r2SCAN meta-GGA run on Mn replacing Al at the Σ11(113)[1-10] symmetric tilt GB of L1_2-Al₃Sc, substituting on the most compressed Al site, one solute atom per 1.11 nm² (remark: not checked against measurements) finished: segregation energy from a substitutional site in bulk Al3Sc (negative if bound) = 0.16 eV
r2SCAN meta-GGA run on Ru substituting for Al at the coincidence interface of Al₃Sc(111) with N-terminated wurtzite AlN(000-1), one solute atom per 1.16 nm², matched at 4:13 surface cells, rotated by 13.9°, AlN strained by 3.2% and 3.2% (remark: not checked against measurements; an idealized interface, with no sites tried inside the AlN; the solute relaxes over 1 Å off that site) finished: segregation energy from a substitutional site in bulk Al3Sc (negative if bound) (most stable site) = -0.73 eV